Simulation summary

crystal, space group, method, remark, ΔH_f [eV/atom]
rhombohedral ordered Hg0.8Cd0.2S, #160, LDA, doubtful: it includes the strain energy of another functional's geometry, -0.3
orthorhombic InGaTeS2, #36, r2SCAN+D3(BJ)+SOC, -, -0.7